Q: What does harmonic transition-state theory on optB88-vdW//rev-vdW-DF2 give for bond scission in Mo(C6H6)2* to give Mo(C6H6)* and C6H6* on Mo(110) with a pre-existing NH adlayer of density 9.1 nm⁻² (1.75 nm² cell) (remark: the same calculation in rev-vdW-DF2 missed its lab check on clean surfaces' barriers; the layer has a lower arrangement that the search missed; the barrier may be too high, as the path starts above the reactants' lowest state; the saddle has no imaginary mode on a rigid slab; any barrier to entering the layer is left out; DFT didn't follow the whole path; may be too fast, as any rise to the separated fragments isn't counted)?
A: The decadic logarithm of the reactive sticking coefficient at 300 °C in the absence of blocking by the layer is -3.7.